Calculated properties

[r2SCAN+U] U₃Ce₂O₁₀ (P1̄): number of electrons in occupied 5d states per Ce atom = 1.3, occupied Ce 5d band center relative to the Fermi level = -4.94 eV, number of electrons in occupied 4f states per Ce atom = 1.0, occupied Ce 4f band center relative to the Fermi level = -1.49 eV, number of electrons in occupied 6d states per U atom = 1.4, occupied U 6d band center relative to the Fermi level = -5.29 eV
[DFT (r2SCAN)] SnAuMg₂La (I4mm): number of electrons in occupied 5s states per Sn atom = 1.5, occupied Sn 5s band center relative to the Fermi level = -7.43 eV, number of electrons in occupied 5p states per Sn atom = 3.7, occupied Sn 5p band center relative to the Fermi level = -2.05 eV
[DFT (r2SCAN)] GaCuRh₂ (P4/mmm): number of electrons in occupied 4p states per Ga atom = 2.1, occupied Ga 4p band center relative to the Fermi level = -4.05 eV
[r2SCAN+rVV10] ScK₂CsI₆ (R3): number of electrons in occupied 5p states per Cs atom = 6.0, cesium 5p band centre (filled states only, valence band top at zero) = -7.22 eV, number of electrons in occupied 3p states per K atom = 6.0, potassium 3p band centre (filled states only, valence band top at zero) = -12.62 eV, number of electrons in occupied 3d states per Sc atom = 1.6, number of electrons in occupied 5p states per I atom = 5.6
[DFT (r2SCAN)] Pt₂La₃Si₂N₃ (I4/mmm): number of electrons in occupied 5d states per La atom = 1.6, occupied La 5d band center relative to the Fermi level = -2.99 eV, number of electrons in occupied 4f states per La atom = 0.2, occupied La 4f band center relative to the Fermi level = -2.53 eV, number of electrons in occupied 5d states per Pt atom = 8.9, occupied Pt 5d band center relative to the Fermi level = -4.90 eV
[DFT (r2SCAN)] MnRh3In2 (Cmmm): number of electrons in occupied 5p states per In atom = 2.1, occupied In 5p band center relative to the Fermi level = -3.89 eV
[r2SCAN+U] IrNiTeO₆ (P3̄1c): number of electrons in occupied 3d states per Ni atom = 8.2, occupied Ni 3d band center relative to the Fermi level = -3.81 eV, number of electrons in occupied 5d states per Ir atom = 6.7, occupied Ir 5d band center relative to the Fermi level = -3.38 eV, number of electrons in occupied 5s states per Te atom = 0.8, occupied Te 5s band center relative to the Fermi level = -10.52 eV
[DFT (r2SCAN)] Sc₂Y₂Si₂O (I4/mmm): number of electrons in occupied 2p states per O atom = 4.9, occupied O 2p band center relative to the Fermi level = -6.71 eV
[r2SCAN+rVV10] Cu2ZnGeTe4 (I-4): number of electrons in occupied 4p states per Ge atom = 2.4, number of electrons in occupied 5s states per Te atom = 1.8, occupied Te 5s band center relative to the Fermi level = -11.94 eV, number of electrons in occupied 5p states per Te atom = 4.6, occupied Te 5p band center relative to the Fermi level = -3.46 eV
[r2SCAN+rVV10] Tl3ThCl7 (Cm): number of electrons in occupied 3p states per Cl atom = 5.4, chlorine 3p band centre (filled states only, valence band top at zero) = -1.74 eV
[r2SCAN+rVV10] NaRb₃Se₂ (Ibam): number of electrons in occupied 4p states per Rb atom = 6.0, rubidium 4p band centre (filled states only, valence band top at zero) = -10.86 eV, number of electrons in occupied 4p states per Se atom = 5.4, selenium 4p band centre (filled states only, valence band top at zero) = -0.43 eV
[r2SCAN+rVV10] TaAgCl₆ (R3̄): number of electrons in occupied 4d states per Ag atom = 9.9, silver 4d band centre (filled states only, valence band top at zero) = -1.66 eV, number of electrons in occupied 5d states per Ta atom = 3.3, number of electrons in occupied 3p states per Cl atom = 5.4, chlorine 3p band centre (filled states only, valence band top at zero) = -2.51 eV
[r2SCAN+U+rVV10] Mn₂Tl₃RbCl₉ (P3̄m1): number of electrons in occupied 4p states per Rb atom = 6.0, occupied Rb 4p band center relative to the Fermi level = -9.78 eV, number of electrons in occupied 6s states per Tl atom = 2.0, occupied Tl 6s band center relative to the Fermi level = -3.72 eV, number of electrons in occupied 6p states per Tl atom = 0.7, number of electrons in occupied 3d states per Mn atom = 5.1
[DFT (r2SCAN)] Ag₆Pd₃La₂ (P6̄2m): number of electrons in occupied 5d states per La atom = 1.9, occupied La 5d band center relative to the Fermi level = -2.39 eV, number of electrons in occupied 4f states per La atom = 0.2, occupied La 4f band center relative to the Fermi level = -2.09 eV, number of electrons in occupied 4d states per Pd atom = 9.4, occupied Pd 4d band center relative to the Fermi level = -2.71 eV
[r2SCAN+rVV10] C₂₀H₃₀F₆FeP (C2/m): number of electrons in occupied 1s states per H atom = 0.7, hydrogen 1s band centre (filled states only, valence band top at zero) = -5.18 eV, number of electrons in occupied 2p states per F atom = 5.6, fluorine 2p band centre (filled states only, valence band top at zero) = -5.27 eV
[DFT (r2SCAN)] CuCaSi₂ (P2₁/m): number of electrons in occupied 3d states per Cu atom = 9.7, occupied Cu 3d band center relative to the Fermi level = -3.85 eV, number of electrons in occupied 3p states per Si atom = 3.4, occupied Si 3p band center relative to the Fermi level = -3.40 eV
[r2SCAN+U+rVV10] Cs2CdMnBr6 (R-3m): number of electrons in occupied 4p states per Br atom = 5.7, bromine 4p band centre (filled states only, valence band top at zero) = -1.69 eV
[DFT (r2SCAN)] ZrCu (P21/m): number of electrons in occupied 4d states per Zr atom = 3.2, occupied Zr 4d band center relative to the Fermi level = -1.80 eV, number of electrons in occupied 3d states per Cu atom = 9.6, occupied Cu 3d band center relative to the Fermi level = -3.59 eV
[DFT (r2SCAN)] PdNi₂As (Cmcm): number of electrons in occupied 4p states per As atom = 3.7, occupied As 4p band center relative to the Fermi level = -5.52 eV
[DFT (r2SCAN)] V2Cr4Al3C3 (C2/c): number of electrons in occupied 3d states per V atom = 3.9, occupied V 3d band center relative to the Fermi level = -2.76 eV, number of electrons in occupied 3d states per Cr atom = 5.1, occupied Cr 3d band center relative to the Fermi level = -2.65 eV, number of electrons in occupied 3p states per Al atom = 2.3, occupied Al 3p band center relative to the Fermi level = -3.71 eV
[DFT (r2SCAN)] AgYFr₂F₆ (Fm3̄m): number of electrons in occupied 4d states per Ag atom = 10, silver 4d band centre (filled states only, valence band top at zero) = -0.62 eV, number of electrons in occupied 4d states per Y atom = 1.0, yttrium 4d band centre (filled states only, valence band top at zero) = -4.09 eV, number of electrons in occupied 2p states per F atom = 5.7, fluorine 2p band centre (filled states only, valence band top at zero) = -3.27 eV
[DFT (r2SCAN)] SnIrSc (P6₃/mmc): number of electrons in occupied 5p states per Sn atom = 2.9, occupied Sn 5p band center relative to the Fermi level = -3.67 eV
[DFT (r2SCAN)] Pd₂NbTa (Pmmm): number of electrons in occupied 5d states per Ta atom = 3.9, occupied Ta 5d band center relative to the Fermi level = -2.35 eV, number of electrons in occupied 4d states per Nb atom = 4.2, occupied Nb 4d band center relative to the Fermi level = -2.23 eV, number of electrons in occupied 4d states per Pd atom = 9.1, occupied Pd 4d band center relative to the Fermi level = -3.81 eV
[DFT (r2SCAN)] MnTaB₂ (Pnma): number of electrons in occupied 5d states per Ta atom = 3.9, occupied Ta 5d band center relative to the Fermi level = -3.74 eV, number of electrons in occupied 3d states per Mn atom = 5.8, occupied Mn 3d band center relative to the Fermi level = -2.41 eV, number of electrons in occupied 2p states per B atom = 2.6, occupied B 2p band center relative to the Fermi level = -5.03 eV
[DFT (r2SCAN)] Sn₃In₈Ba₃ (Immm): number of electrons in occupied 5s states per Sn atom = 1.6, occupied Sn 5s band center relative to the Fermi level = -6.76 eV, number of electrons in occupied 5p states per Sn atom = 2.6, occupied Sn 5p band center relative to the Fermi level = -2.63 eV
[DFT (r2SCAN)] Ti2Rh2Cu2InAl (P-4m2): number of electrons in occupied 3d states per Ti atom = 2.8, occupied Ti 3d band center relative to the Fermi level = -2.12 eV, number of electrons in occupied 4d states per Rh atom = 8.4, occupied Rh 4d band center relative to the Fermi level = -2.93 eV, number of electrons in occupied 3d states per Cu atom = 9.7, occupied Cu 3d band center relative to the Fermi level = -3.46 eV
[DFT (r2SCAN)] FrAmNb2O7 (Pmc21): number of electrons in occupied 6d states per Am atom = 1.1, americium 6d band centre (filled states only, valence band top at zero) = -4.53 eV, number of electrons in occupied 5f states per Am atom = 6.2, americium 5f band centre (filled states only, valence band top at zero) = -0.69 eV, number of electrons in occupied 4d states per Nb atom = 2.5, niobium 4d band centre (filled states only, valence band top at zero) = -5.24 eV
[r2SCAN+U] CoSr₂TeO₆ (P1̄): number of electrons in occupied 2p states per O atom = 5.2, oxygen 2p band centre (filled states only, valence band top at zero) = -2.71 eV
[r2SCAN+U] GeVO₄ (I4₁md): number of electrons in occupied 2p states per O atom = 4.9, oxygen 2p band centre (filled states only, valence band top at zero) = -3.34 eV
[DFT (r2SCAN)] BiPdTi₄ (C2/m): number of electrons in occupied 6p states per Bi atom = 3.7, occupied Bi 6p band center relative to the Fermi level = -3.89 eV
[DFT (r2SCAN)] SnTa₃ (P4/mmm): number of electrons in occupied 5d states per Ta atom = 4.1, occupied Ta 5d band center relative to the Fermi level = -2.18 eV, number of electrons in occupied 5s states per Sn atom = 1.2, occupied Sn 5s band center relative to the Fermi level = -8.98 eV, number of electrons in occupied 5p states per Sn atom = 2.9, occupied Sn 5p band center relative to the Fermi level = -3.93 eV
[DFT (r2SCAN)] MoK₂O₃S (C2/m): number of electrons in occupied 3p states per K atom = 6.0, potassium 3p band centre (filled states only, valence band top at zero) = -12.12 eV, number of electrons in occupied 4d states per Mo atom = 3.7, molybdenum 4d band centre (filled states only, valence band top at zero) = -4.01 eV, number of electrons in occupied 2p states per O atom = 4.8, oxygen 2p band centre (filled states only, valence band top at zero) = -2.68 eV